Relaxed structures from a DFT study of an O vacancy holding one H in amorphous Ga-Sn oxide (Ga:Sn = 1:1)

They can include metastable forms and reference structures, such as a clean host or a free molecule. Learned potentials proposed many of the starting structures, and made any amorphous part.

A periodic cell (Ga28HO97Sn28, charge -1), relaxed in r2SCAN:
154
Lattice="12.3987 0 0 0 12.3987 0 0 0 12.3987" pbc="T T T"
O 7.239 7.499 0.087
Ga 11.027 9.636 0.231
O 0.345 10.849 0.235
O 12.218 5.936 0.288
O 9.432 4.862 0.419
Sn 3.733 10.045 0.385
Ga 3.04 4.561 0.583
Sn 6.158 0.684 0.682
O 1.402 3.706 0.735
Sn 9.331 2.772 0.802
Sn 1.24 7.422 0.774
O 9.738 0.764 0.943
O 11.347 3.082 0.887
Ga 1.361 12.186 0.858
O 7.372 2.327 1.113
O 7.157 5.062 1.413
O 12.022 8.496 1.407
Ga 6.055 8.18 1.453
O 2.421 8.885 1.543
O 2.906 11.508 1.615
O 4.965 1.988 1.711
O 4.48 4.632 1.708
Ga 6.114 3.552 1.81
Sn 0.014 4.655 1.888
O 9.091 7.402 1.977
O 0.271 0.705 2.075
O 7.417 9.447 2.055
Ga 10.863 0.033 2.204
O 10.71 10.617 2.172
H 6.634 12.182 2.159
O 1.548 6.041 2.341
O 4.84 9.728 2.263
Sn 8.956 5.526 2.463
O 9.249 3.54 2.813
O 11.029 5.706 2.927
O 5.737 7.122 2.962
Ga 3.928 2.029 3.179
O 2.543 3.202 3.22
Sn 11.809 9.301 3.229
Ga 4.881 5.481 3.263
Sn 3.001 10.364 3.322
Sn 6.508 10.698 3.395
Sn 1.132 1.85 3.527
O 12.202 3.339 3.479
O 10.316 1.091 3.571
Sn 8.508 8.419 3.553
O 0.844 10.695 3.619
O 6.065 4.054 3.693
O 2.785 0.638 3.778
Ga 2.047 6.834 4.016
O 0.327 7.719 4.056
O 8.299 11.252 4.091
O 4.791 11.366 4.137
Ga 10.479 3.046 4.203
O 8.358 6.451 4.304
O 3.793 6.298 4.44
O 10.317 8.536 4.367
O 2.829 8.627 4.378
O 5.024 1.783 4.611
O 6.832 8.987 4.575
Ga 5.304 7.796 4.753
Sn 11.5 6.298 4.854
Sn 9.376 0.228 5.146
Ga 6.521 2.934 5.136
O 0.514 1.121 5.272
O 7.594 1.39 5.33
O 10.455 4.662 5.343
O 1.076 5.694 5.252
O 2.674 11.073 5.439
Sn 4.064 0.256 5.541
Sn 0.532 11.473 5.539
O 10.952 11.378 5.578
O 10.154 2.128 5.807
O 7.878 4.106 5.936
Ga 7.673 5.899 5.926
O 5.934 6.514 6.019
O 4.724 9.064 6.065
O 0.666 9.52 6.125
Sn 2.689 9.133 6.412
O 11.341 7.073 6.742
O 3.077 1.62 6.752
Ga 9.434 3.458 6.844
Ga 1.836 5.165 6.821
O 5.832 2.616 6.886
O 5.543 12.028 6.886
Ga 1.117 1.604 7.01
O 3.602 4.712 6.977
O 8.69 12.195 7.043
O 1.011 3.462 7.126
O 2.835 7.213 7.12
Sn 7.116 1.078 7.304
Ga 11.933 8.749 7.331
Ga 4.152 3.013 7.448
O 8.556 6.681 7.443
O 1.24 12.142 7.361
O 7.682 9.747 7.476
Sn 5.587 10.045 7.637
Sn 4.668 6.436 7.738
O 10.573 4.396 8.045
Ga 10.275 6.203 8.044
O 3.432 10.203 7.995
O 8.451 2.513 8.148
Ga 9.198 10.768 8.066
O 10.463 9.421 8.152
O 12.034 1.676 8.335
Ga 7.681 8.073 8.339
O 5.828 8.045 8.367
O 0.946 8.764 8.528
O 1.043 5.506 8.566
O 5.724 5.133 8.686
Ga 2.39 11.508 8.791
Sn 12.35 3.681 8.857
O 4.214 2.9 9.249
O 6.751 1.05 9.27
Ga 11.777 0.225 9.472
O 11.163 6.902 9.518
Sn 1.56 7.197 9.473
O 5.985 10.553 9.499
O 9.96 11.938 9.466
O 3.599 0.248 9.619
O 3.519 6.929 9.664
O 8.548 8.715 9.824
O 0.857 11.569 9.785
Ga 7.85 2.534 9.897
Ga 10.412 8.591 10.04
O 1.377 2.745 10.116
Ga 5.165 4.247 10.22
O 8.864 5.775 10.416
Sn 5.547 12.208 10.369
Sn 3.206 1.952 10.745
O 11.62 4.123 10.69
O 11.516 9.83 10.747
O 6.879 3.741 10.861
Ga 0.925 10.098 10.994
O 2.769 10.224 11.066
O 11.51 0.921 11.186
O 9.128 2.15 11.182
O 1.093 8.045 11.219
Sn 9.477 0.093 11.429
O 5.486 5.753 11.361
Sn 10.624 5.932 11.413
Ga 4.195 7.001 11.387
O 5.08 1.429 11.48
O 3.743 3.737 11.52
O 7.414 0.004 11.604
Sn 7.665 9.44 11.646
Sn 0.222 2.551 11.804
Sn 7.452 5.597 11.814
O 10.222 7.901 11.824
O 9.462 10.589 12.135
O 1.848 1.21 12.156
O 5.154 11.393 12.274
O 2.777 6.293 12.361
O 4.812 8.398 12.372

A periodic cell (Ga28HO97Sn28, charge -1), relaxed in HSE06:
154
Lattice="12.3987 0 0 0 12.3987 0 0 0 12.3987" pbc="T T T"
O 7.232 7.485 0.086
Ga 11.044 9.656 0.219
O 0.341 10.867 0.204
O 12.206 5.936 0.291
O 9.448 4.846 0.436
Sn 3.731 10.034 0.409
Ga 3.05 4.552 0.588
Sn 6.167 0.676 0.68
O 1.397 3.723 0.725
Sn 9.336 2.769 0.795
Sn 1.237 7.416 0.766
Ga 1.358 12.189 0.847
O 9.756 0.774 0.929
O 11.354 3.082 0.874
O 7.384 2.318 1.108
O 7.175 5.038 1.415
Ga 6.07 8.172 1.448
O 12.034 8.507 1.396
O 2.416 8.866 1.533
O 2.878 11.485 1.627
O 4.997 1.971 1.733
O 4.488 4.615 1.72
Ga 6.131 3.535 1.826
Sn 0.008 4.653 1.875
O 9.079 7.37 1.979
O 0.279 0.697 2.08
O 7.406 9.439 2.074
O 10.738 10.629 2.139
H 6.644 12.166 2.137
Ga 10.863 0.039 2.2
O 1.518 6.057 2.347
O 4.819 9.731 2.291
Sn 8.971 5.506 2.464
O 9.263 3.531 2.807
O 11.037 5.688 2.937
O 5.773 7.12 2.963
Ga 3.935 2.024 3.18
O 2.541 3.178 3.192
Sn 11.794 9.296 3.212
Ga 4.901 5.49 3.254
Sn 3.001 10.384 3.341
Sn 6.503 10.689 3.406
Sn 1.138 1.841 3.514
O 12.208 3.326 3.459
Sn 8.496 8.389 3.539
O 10.315 1.077 3.578
O 0.82 10.679 3.645
O 6.068 4.054 3.703
O 2.793 0.639 3.776
Ga 2.042 6.862 4.005
O 0.285 7.714 4.077
O 8.256 11.315 4.085
O 4.8 11.383 4.136
Ga 10.489 3.031 4.197
O 8.376 6.438 4.307
O 10.274 8.636 4.33
O 3.805 6.347 4.399
O 2.781 8.652 4.383
O 5.009 1.799 4.629
O 6.849 8.983 4.576
Ga 5.324 7.794 4.754
Sn 11.544 6.239 4.86
Sn 9.361 0.236 5.15
Ga 6.519 2.94 5.154
O 0.532 1.121 5.258
O 10.48 4.64 5.336
O 1.108 5.705 5.262
O 7.59 1.407 5.356
O 2.676 11.084 5.425
Sn 4.062 0.263 5.536
Sn 0.518 11.475 5.542
O 10.945 11.421 5.623
O 10.141 2.123 5.8
Ga 7.681 5.902 5.928
O 7.883 4.113 5.955
O 5.938 6.511 6.018
O 4.725 9.081 6.045
O 0.679 9.542 6.163
Sn 2.694 9.144 6.403
O 11.324 7.069 6.714
O 3.083 1.624 6.75
Ga 1.847 5.162 6.836
O 5.83 2.617 6.898
Ga 9.423 3.433 6.856
O 5.532 12.03 6.878
Ga 1.121 1.615 6.995
O 3.61 4.72 6.978
O 8.674 12.202 7.042
O 1.016 3.47 7.139
O 2.867 7.235 7.126
Sn 7.103 1.075 7.312
Ga 11.93 8.733 7.331
O 1.249 12.159 7.342
O 8.553 6.688 7.443
Ga 4.152 3.018 7.454
O 7.675 9.772 7.498
Sn 5.581 10.054 7.628
Sn 4.676 6.449 7.735
O 10.577 4.388 8.031
Ga 10.274 6.194 8.024
O 3.423 10.217 7.974
Ga 9.22 10.782 8.049
O 10.46 9.417 8.144
O 8.435 2.5 8.159
O 12.057 1.685 8.341
O 5.832 8.057 8.332
Ga 7.686 8.092 8.33
O 0.932 8.721 8.53
O 1.051 5.513 8.573
O 5.7 5.147 8.695
Ga 2.389 11.531 8.765
Sn 12.353 3.684 8.861
O 6.728 1.039 9.27
O 4.198 2.908 9.254
Ga 11.785 0.235 9.476
O 11.124 6.883 9.51
Sn 1.587 7.192 9.477
O 5.934 10.562 9.487
O 9.976 11.944 9.465
O 3.586 0.251 9.634
O 3.53 6.935 9.681
O 8.548 8.689 9.826
O 0.855 11.552 9.757
Ga 7.83 2.518 9.906
Ga 10.408 8.577 10.043
O 1.379 2.758 10.125
Ga 5.16 4.249 10.224
Sn 5.532 12.2 10.383
O 8.851 5.749 10.458
Sn 3.204 1.955 10.748
O 11.625 4.129 10.682
O 11.536 9.797 10.739
O 6.87 3.74 10.855
Ga 0.935 10.095 10.982
O 2.769 10.213 11.098
O 11.511 0.945 11.175
O 9.114 2.138 11.184
O 1.109 8.018 11.214
Sn 9.476 0.096 11.424
O 5.483 5.746 11.373
Sn 10.612 5.932 11.419
Ga 4.198 6.998 11.407
O 5.067 1.414 11.489
O 3.744 3.726 11.526
O 7.41 0.006 11.6
Sn 7.664 9.437 11.635
Sn 0.225 2.564 11.796
Sn 7.44 5.589 11.831
O 10.234 7.892 11.822
O 9.481 10.599 12.104
O 1.842 1.22 12.153
O 5.138 11.397 12.285
O 2.788 6.287 12.385
O 4.812 8.395 12.395

A periodic cell (Ga28O98Sn28), relaxed in r2SCAN:
154
Lattice="12.3987 0 0 0 12.3987 0 0 0 12.3987" pbc="T T T"
O 7.15 7.482 0.091
O 0.526 10.942 0.164
O 12.127 5.973 0.259
Sn 3.675 10.065 0.309
O 9.379 4.941 0.43
Sn 8.611 8.748 0.418
Ga 11.326 10.037 0.392
Ga 3.009 4.53 0.582
Sn 6.118 0.712 0.705
Sn 1.201 7.421 0.734
Sn 9.28 2.8 0.829
O 1.345 3.72 0.759
O 11.287 3.125 0.869
Ga 1.431 12.29 0.931
O 9.739 0.782 0.967
O 7.318 2.447 1.012
O 11.99 8.565 1.404
O 7.142 5.168 1.465
Ga 5.833 8.194 1.469
O 2.379 8.9 1.482
O 4.892 2.065 1.649
O 2.944 11.521 1.617
O 4.47 4.67 1.679
Ga 6.087 3.593 1.808
O 7.304 9.451 1.834
Sn 12.325 4.69 1.87
O 0.289 0.782 2.124
O 9.109 7.692 2.121
O 4.796 9.722 2.211
O 10.869 10.731 2.222
Ga 10.88 0.16 2.272
O 1.467 6.05 2.322
O 6.831 0.025 2.361
Sn 8.914 5.645 2.497
O 9.225 3.624 2.818
O 10.957 5.813 2.905
O 5.563 7.09 2.934
Ga 3.953 2.024 3.175
O 2.596 3.258 3.282
Ga 4.801 5.414 3.3
Sn 11.868 9.314 3.291
Sn 3.033 10.339 3.304
Sn 6.46 10.765 3.26
O 12.145 3.37 3.473
O 10.171 1.113 3.612
Sn 1.157 1.946 3.591
O 0.93 10.674 3.608
O 6.037 4.024 3.701
O 2.774 0.669 3.785
Sn 8.537 8.685 3.866
Ga 2.025 6.777 4.01
O 0.368 7.717 4.067
O 8.414 10.835 4.139
Ga 10.415 3.068 4.235
O 4.747 11.277 4.164
O 8.338 6.579 4.31
O 2.923 8.577 4.357
O 6.64 9 4.399
O 3.718 6.197 4.501
O 10.419 8.487 4.458
O 5.067 1.724 4.583
Ga 5.173 7.776 4.711
Sn 11.476 6.342 4.874
Ga 6.55 2.847 5.117
Sn 9.399 0.118 5.211
O 0.501 1.134 5.284
O 10.412 4.717 5.334
O 1.029 5.669 5.26
O 7.625 1.248 5.352
O 11.031 11.312 5.373
Sn 4.081 0.233 5.535
O 2.679 11.058 5.457
Sn 0.601 11.482 5.528
O 10.149 2.128 5.839
O 7.876 4.087 5.891
Ga 7.643 5.889 5.915
O 5.906 6.514 5.988
O 4.706 8.973 6.124
O 0.687 9.508 6.129
Sn 2.698 9.129 6.407
O 3.092 1.624 6.722
Ga 1.804 5.12 6.817
O 11.345 7.103 6.776
O 5.863 2.546 6.869
Ga 9.402 3.439 6.877
O 5.545 11.985 6.872
Ga 1.129 1.582 7.031
O 3.579 4.705 6.989
O 0.984 3.427 7.127
O 8.72 12.064 7.135
O 2.766 7.225 7.204
Sn 7.133 0.987 7.334
O 7.616 9.613 7.336
Ga 4.188 3.002 7.425
Ga 11.938 8.79 7.355
O 1.263 12.139 7.359
O 8.523 6.673 7.454
Sn 5.576 10.003 7.639
Sn 4.665 6.418 7.733
O 10.55 4.404 8.049
Ga 10.256 6.216 8.03
O 3.423 10.183 8.006
O 8.443 2.473 8.159
O 10.545 9.524 8.206
Ga 9.007 10.589 8.297
O 12.004 1.638 8.361
O 5.792 8.002 8.444
Ga 7.643 8.053 8.416
O 0.978 5.497 8.544
O 0.891 8.817 8.63
O 5.719 5.086 8.652
Sn 12.321 3.647 8.848
Ga 2.382 11.487 8.815
O 4.196 2.89 9.227
O 6.741 1.035 9.29
Sn 1.614 7.187 9.38
O 6.093 10.601 9.423
Ga 11.711 0.212 9.528
O 3.583 0.23 9.629
O 11.066 6.926 9.554
O 9.901 11.878 9.622
O 3.529 6.819 9.666
O 8.574 9.022 9.711
O 0.786 11.518 9.74
Ga 7.824 2.509 9.905
O 1.346 2.746 10.126
Ga 10.369 8.652 10.056
Ga 5.132 4.24 10.197
O 8.779 5.743 10.379
Sn 5.559 12.162 10.393
Sn 3.206 1.945 10.727
O 11.571 4.087 10.676
O 6.839 3.721 10.849
O 11.508 9.759 10.921
Ga 0.944 10.01 10.864
O 2.78 10.187 10.943
O 11.495 0.903 11.248
O 9.098 2.151 11.207
O 1.125 8.002 11.169
Sn 10.577 5.824 11.325
O 5.469 5.739 11.365
Ga 4.155 6.967 11.392
Sn 9.374 0.082 11.494
O 5.071 1.412 11.462
O 3.709 3.739 11.498
O 7.382 12.361 11.646
Sn 0.204 2.54 11.819
Sn 7.408 5.53 11.803
O 10.023 7.779 11.806
O 1.866 1.258 12.175
O 4.749 8.396 12.329
O 5.134 11.368 12.262
O 2.748 6.27 12.382
O 9.495 10.506 12.386

A periodic cell (Ga28HO97Sn28, charge +1), relaxed in r2SCAN:
154
Lattice="12.3987 0 0 0 12.3987 0 0 0 12.3987" pbc="T T T"
O 12.164 5.95 0.249
O 0.49 10.98 0.18
Sn 3.652 10.031 0.275
O 9.411 4.844 0.395
Ga 11.285 10.05 0.397
Ga 3.046 4.54 0.566
Sn 1.179 7.441 0.739
Sn 6.13 0.553 0.825
Sn 9.303 2.751 0.824
O 1.395 3.708 0.783
O 11.329 3.084 0.887
Ga 1.473 12.301 0.902
O 9.759 0.744 0.973
O 7.367 2.275 1.169
O 7.159 5.047 1.388
Ga 5.857 8.188 1.385
O 11.975 8.616 1.417
O 2.362 8.92 1.483
O 2.973 11.522 1.589
O 4.924 2.011 1.695
O 4.5 4.669 1.68
O 7.413 9.423 1.705
Ga 6.102 3.526 1.796
O 9.01 7.482 1.849
Sn 12.369 4.696 1.859
O 0.397 0.853 2.1
Ga 11.024 0.269 2.224
O 4.808 9.677 2.157
O 10.824 10.842 2.227
O 1.455 6.12 2.343
Sn 8.948 5.548 2.416
O 9.258 3.584 2.82
O 10.978 5.794 2.893
O 5.789 7.132 2.923
Sn 6.384 10.938 2.927
H 9.062 11.266 3.132
Ga 3.993 2.103 3.23
Ga 4.892 5.487 3.26
Sn 11.796 9.375 3.282
Sn 2.995 10.378 3.285
O 2.652 3.332 3.363
O 12.228 3.442 3.496
Sn 8.389 8.443 3.494
O 10.359 1.223 3.599
Sn 1.217 2 3.609
O 0.876 10.73 3.611
O 6.057 4.046 3.688
O 2.813 0.716 3.771
O 8.432 11.393 3.866
Ga 2.043 6.871 3.995
O 0.277 7.782 4.105
O 4.749 11.308 4.071
Ga 10.499 3.138 4.226
O 8.34 6.513 4.238
O 2.819 8.653 4.348
O 10.183 8.71 4.251
O 6.75 9.241 4.276
O 3.807 6.37 4.39
O 5.164 1.701 4.566
Ga 5.306 7.891 4.672
Sn 11.54 6.297 4.856
Ga 6.582 2.94 5.131
Sn 9.511 0.352 5.227
O 1.098 5.727 5.241
O 0.529 1.172 5.28
O 10.438 4.74 5.337
O 7.696 1.404 5.354
O 2.692 11.092 5.421
Sn 4.114 0.237 5.498
O 11.015 11.41 5.503
Sn 0.603 11.522 5.542
O 10.227 2.22 5.858
O 7.898 4.174 5.943
Ga 7.695 5.977 5.943
O 5.964 6.609 5.949
O 4.757 9.073 6.051
O 0.683 9.568 6.171
Sn 2.719 9.166 6.378
O 3.133 1.653 6.672
O 11.312 7.15 6.715
Ga 1.849 5.167 6.809
O 5.586 12 6.847
O 5.877 2.606 6.866
Ga 9.4 3.484 6.902
O 3.623 4.739 6.936
Ga 1.18 1.618 7.016
O 8.727 12.156 7.033
O 1.034 3.465 7.114
O 2.814 7.26 7.143
Sn 7.119 1.038 7.304
Ga 4.191 3.031 7.403
Ga 11.923 8.803 7.356
O 1.316 12.181 7.354
O 8.531 6.754 7.507
O 7.706 9.707 7.604
Sn 4.691 6.457 7.69
Sn 5.592 10.03 7.659
O 10.573 4.437 8.043
Ga 10.268 6.248 8.005
O 3.433 10.196 7.98
O 8.45 2.481 8.159
O 10.455 9.436 8.245
Ga 9.159 10.77 8.159
O 12.028 1.677 8.33
O 5.821 8.035 8.397
O 1.001 5.529 8.523
O 5.731 5.124 8.628
Ga 7.667 8.095 8.595
O 0.853 8.815 8.642
Sn 12.358 3.674 8.833
Ga 2.406 11.495 8.822
O 4.22 2.882 9.207
O 6.783 0.98 9.281
Sn 1.587 7.206 9.416
Ga 11.754 0.27 9.51
O 11.104 6.904 9.536
O 5.951 10.529 9.503
O 3.612 0.24 9.623
O 3.513 6.848 9.631
O 9.927 11.918 9.555
O 0.789 11.537 9.714
Ga 7.831 2.473 9.902
O 1.374 2.759 10.114
Ga 10.429 8.613 10.068
O 8.531 8.765 10.115
Ga 5.133 4.24 10.151
O 8.793 5.737 10.395
Sn 5.579 12.156 10.422
Sn 3.248 1.934 10.731
O 11.592 4.077 10.666
O 6.824 3.674 10.833
O 11.48 9.825 10.904
Ga 0.913 10.058 10.876
O 2.744 10.215 10.924
O 11.497 0.916 11.233
O 9.088 2.116 11.212
O 1.092 8.037 11.188
O 5.449 5.705 11.328
Sn 10.599 5.792 11.322
Ga 4.142 6.936 11.356
Sn 9.395 0.057 11.476
O 5.086 1.349 11.548
O 3.735 3.724 11.493
O 7.402 12.31 11.684
Sn 0.238 2.55 11.811
Sn 7.389 5.462 11.765
O 10.2 7.746 11.85
O 1.883 1.254 12.136
O 5.155 11.268 12.243
O 4.715 8.365 12.295
O 2.73 6.27 12.366
O 7.066 7.419 12.393
Sn 8.539 8.696 12.394
O 9.471 10.498 12.361

A periodic cell (Ga28HO97Sn28, charge +1), relaxed in HSE06:
154
Lattice="12.3987 0 0 0 12.3987 0 0 0 12.3987" pbc="T T T"
O 0.472 10.999 0.159
O 12.156 5.953 0.256
Sn 3.651 10.02 0.299
O 9.431 4.823 0.408
Ga 11.284 10.047 0.389
Ga 3.059 4.537 0.569
Sn 1.182 7.435 0.738
Sn 6.143 0.542 0.821
Sn 9.315 2.744 0.817
O 1.393 3.73 0.767
O 11.339 3.084 0.876
Ga 1.467 12.303 0.887
O 9.78 0.747 0.953
O 7.386 2.259 1.167
O 7.178 5.023 1.381
Ga 5.869 8.195 1.382
O 11.987 8.62 1.409
O 2.359 8.904 1.477
O 2.941 11.496 1.601
O 4.962 1.986 1.719
O 4.512 4.645 1.69
O 7.427 9.411 1.692
Ga 6.124 3.506 1.812
O 9.001 7.445 1.839
Sn 12.371 4.693 1.851
O 0.399 0.839 2.102
Ga 11.02 0.263 2.225
O 4.807 9.673 2.168
O 10.838 10.843 2.205
O 1.433 6.135 2.35
Sn 8.968 5.527 2.41
O 9.272 3.574 2.812
O 10.988 5.772 2.902
O 5.833 7.134 2.916
Sn 6.377 10.931 2.923
Ga 3.994 2.088 3.226
Ga 4.923 5.498 3.244
H 9.055 11.247 3.189
O 2.642 3.299 3.328
Sn 11.783 9.367 3.263
Sn 2.984 10.404 3.309
O 12.238 3.43 3.479
Sn 8.376 8.41 3.461
O 10.371 1.212 3.608
Sn 1.216 1.981 3.593
O 0.85 10.714 3.639
O 6.069 4.046 3.694
O 2.816 0.71 3.77
O 8.403 11.47 3.872
Ga 2.044 6.896 3.985
O 0.235 7.779 4.118
O 4.746 11.32 4.063
Ga 10.51 3.127 4.22
O 8.362 6.504 4.235
O 10.13 8.817 4.199
O 6.765 9.241 4.25
O 3.829 6.421 4.337
O 2.775 8.68 4.351
O 5.144 1.718 4.586
Ga 5.325 7.895 4.668
Sn 11.575 6.252 4.861
Ga 6.579 2.945 5.147
Sn 9.498 0.361 5.232
O 1.128 5.745 5.249
O 0.548 1.168 5.269
O 10.462 4.722 5.329
O 7.688 1.417 5.378
O 2.687 11.103 5.416
Sn 4.11 0.241 5.495
O 11.009 11.449 5.553
Sn 0.588 11.52 5.552
O 10.211 2.218 5.851
Ga 7.704 5.984 5.941
O 5.972 6.616 5.945
O 7.902 4.183 5.96
O 4.76 9.094 6.033
O 0.695 9.582 6.203
Sn 2.724 9.173 6.373
O 3.136 1.651 6.674
O 11.299 7.14 6.696
Ga 1.861 5.167 6.821
O 5.576 12.004 6.841
O 5.875 2.607 6.878
Ga 9.39 3.465 6.914
O 3.63 4.743 6.932
Ga 1.182 1.629 7.003
O 8.718 12.17 7.04
O 1.039 3.475 7.127
O 2.854 7.273 7.126
Sn 7.107 1.037 7.312
O 1.317 12.197 7.343
Ga 4.188 3.033 7.406
Ga 11.924 8.783 7.355
O 8.531 6.762 7.508
O 7.698 9.738 7.63
Sn 4.695 6.471 7.681
Sn 5.583 10.041 7.652
O 10.577 4.429 8.033
Ga 10.265 6.24 7.996
O 3.424 10.212 7.962
Ga 9.178 10.783 8.146
O 8.433 2.473 8.169
O 10.455 9.432 8.241
O 12.049 1.687 8.34
O 5.824 8.049 8.364
O 1.011 5.533 8.53
O 5.705 5.145 8.635
Ga 7.667 8.113 8.584
O 0.846 8.766 8.636
Sn 12.362 3.677 8.837
Ga 2.399 11.515 8.8
O 4.206 2.89 9.21
O 6.767 0.968 9.284
Sn 1.59 7.194 9.439
Ga 11.764 0.28 9.518
O 11.075 6.889 9.537
O 5.897 10.537 9.496
O 3.592 0.244 9.642
O 3.51 6.866 9.64
O 9.94 11.916 9.569
O 0.782 11.517 9.691
Ga 7.813 2.459 9.91
O 1.377 2.776 10.124
Ga 10.428 8.602 10.064
O 8.53 8.742 10.118
Ga 5.128 4.245 10.15
O 8.787 5.718 10.435
Sn 5.558 12.152 10.432
Sn 3.248 1.941 10.735
O 11.599 4.092 10.66
O 6.82 3.681 10.823
O 11.493 9.792 10.907
Ga 0.917 10.063 10.881
O 2.738 10.211 10.964
O 11.505 0.947 11.223
O 9.071 2.096 11.216
O 1.101 8.019 11.192
O 5.446 5.705 11.332
Sn 10.592 5.786 11.333
Ga 4.143 6.941 11.363
Sn 9.386 0.051 11.476
O 3.739 3.719 11.495
O 5.079 1.339 11.554
O 7.397 12.301 11.684
Sn 0.244 2.564 11.805
Sn 7.375 5.456 11.775
O 10.193 7.736 11.85
O 1.884 1.268 12.138
O 4.718 8.366 12.306
O 9.47 10.483 12.335
O 5.137 11.278 12.257
O 2.743 6.27 12.385
O 7.07 7.414 12.39
Sn 8.539 8.684 12.376

A periodic cell (Ga28HO97Sn28, charge +1), relaxed in r2SCAN:
154
Lattice="12.3987 0 0 0 12.3987 0 0 0 12.3987" pbc="T T T"
O 0.573 10.803 0.114
O 12.092 5.836 0.191
Sn 3.426 9.891 0.271
Ga 11.314 9.992 0.346
O 9.343 4.87 0.444
Ga 2.991 4.434 0.616
Sn 1.128 7.282 0.609
O 1.328 3.608 0.803
Sn 6.163 0.683 0.909
O 11.249 3.071 0.882
Ga 1.325 12.236 0.923
Sn 9.283 2.735 0.956
O 9.487 0.665 1.083
O 6.99 9.573 1.088
O 7.328 2.385 1.235
Ga 5.787 8.095 1.294
O 11.942 8.448 1.303
O 2.238 8.733 1.423
O 7.099 5.135 1.452
O 2.906 11.461 1.51
O 4.907 2.088 1.76
Sn 12.278 4.634 1.848
O 4.421 4.674 1.751
Ga 6.055 3.617 1.889
O 8.87 7.755 1.886
O 0.36 0.886 2.023
O 4.695 9.715 2.124
O 11.043 10.696 2.154
O 1.403 5.966 2.261
Sn 8.89 5.723 2.391
Ga 9.812 11.972 2.533
Sn 6.397 10.834 2.729
O 9.226 3.707 2.901
O 10.936 5.872 2.862
O 5.569 7.157 2.882
Sn 12.119 9.307 3.094
O 8.491 10.793 3.213
Ga 3.936 2.097 3.274
Ga 4.827 5.503 3.333
O 2.543 3.25 3.426
Sn 3.162 10.603 3.361
Sn 1.111 1.887 3.511
O 12.136 3.418 3.503
Sn 8.619 8.722 3.62
O 10.104 0.888 3.717
O 1.018 10.732 3.667
O 2.859 0.623 3.769
O 6.068 4.132 3.76
Ga 1.997 6.589 3.928
O 0.563 7.799 4.056
O 6.728 9.195 4.059
O 4.947 11.421 4.063
O 8.361 6.708 4.227
O 10.53 8.561 4.246
Ga 10.47 3.534 4.315
O 3.221 8.744 4.31
O 3.655 6.205 4.481
O 5.194 1.774 4.575
Ga 5.209 8.052 4.571
Sn 11.478 6.598 4.801
Ga 6.603 2.985 5.173
O 0.941 5.661 5.226
O 0.544 1.133 5.28
O 10.364 5.077 5.383
Sn 4.215 0.292 5.542
O 7.799 1.497 5.486
O 2.82 11.139 5.471
Sn 9.765 0.588 5.603
Sn 0.674 11.51 5.589
O 10.332 2.503 5.876
Ga 7.664 6.084 5.867
O 5.897 6.661 5.874
O 11.092 11.487 5.912
O 7.886 4.269 5.957
O 4.905 9.152 6.106
O 0.801 9.565 6.182
Sn 2.86 9.202 6.331
O 3.175 1.699 6.663
Ga 1.745 5.074 6.749
O 11.406 7.291 6.729
O 5.878 2.643 6.898
O 5.624 12.048 6.919
Ga 1.239 1.584 7.017
Ga 9.31 3.603 6.993
O 3.539 4.763 6.955
O 0.993 3.395 7.139
O 2.817 7.35 7.19
O 8.726 12.198 7.15
Sn 7.103 1.082 7.368
Ga 4.195 3.093 7.441
O 8.56 6.777 7.448
Ga 11.967 8.946 7.393
O 1.422 12.178 7.383
O 7.737 9.684 7.553
Sn 4.691 6.445 7.672
Sn 5.642 10.041 7.723
Ga 10.338 6.292 7.891
O 10.58 4.477 8.034
O 3.499 10.186 8.016
O 8.48 2.509 8.22
Ga 9.136 10.751 8.235
O 11.97 1.616 8.342
O 10.444 9.436 8.267
O 5.839 8.005 8.437
O 0.942 5.52 8.454
O 5.658 5.022 8.584
Ga 7.684 8.066 8.553
O 0.846 8.901 8.727
Sn 12.316 3.617 8.851
Ga 2.426 11.424 8.901
O 4.163 2.835 9.241
Sn 1.646 7.201 9.25
O 6.757 1.083 9.34
Ga 11.711 0.229 9.549
O 11.041 6.853 9.515
O 6.166 10.624 9.496
O 3.529 6.747 9.588
O 9.874 11.896 9.617
O 3.636 0.205 9.653
O 0.75 11.505 9.705
Ga 7.875 2.517 9.97
O 1.318 2.725 10.14
Ga 10.385 8.53 10.062
O 8.498 8.771 10.085
Ga 5.091 4.183 10.166
O 8.728 5.556 10.36
Sn 5.594 12.199 10.417
O 11.505 3.969 10.661
Ga 0.873 9.914 10.736
Sn 3.174 1.88 10.76
O 2.718 10.13 10.82
O 6.758 3.604 10.899
O 11.442 9.732 10.879
O 1.108 7.908 11.076
O 11.426 0.824 11.302
O 9.064 2.105 11.319
O 5.404 5.632 11.324
Sn 10.526 5.705 11.269
Ga 4.07 6.827 11.336
Sn 9.354 0.039 11.539
O 3.736 3.611 11.568
O 4.967 1.189 11.692
O 7.328 12.302 11.714
Sn 7.351 5.4 11.781
O 10.082 7.651 11.823
Sn 0.187 2.45 11.862
O 1.808 1.137 12.077
O 5.108 10.995 12.109
O 2.666 6.111 12.297
O 7.053 7.32 12.344
O 4.59 8.275 12.272
Sn 8.46 8.703 12.338
H 5.877 10.417 12.298
O 9.482 10.494 12.397
